Calculated properties

[TASK] an As vacancy with added F near the interface of Al2O3 on cation-terminated In0.5Ga0.5As(001), 7.9 Å into the In0.5Ga0.5As from interface 1, the upper cation-terminated (001) face of In0.5Ga0.5As against Al2O3 (remark: one site in one model; a metastable level in HSE06; the same calculation in HSE06 missed its lab check): thermodynamic charge transition level ε(+2/+1) referenced to the In0.5Ga0.5As valence band maximum = 0.51 eV